Simulation summary

Pt$_{3}$NiTe$_{4}$ (R3m); rev-vdW-DF2; average volume per atom: 22 Å^3/atom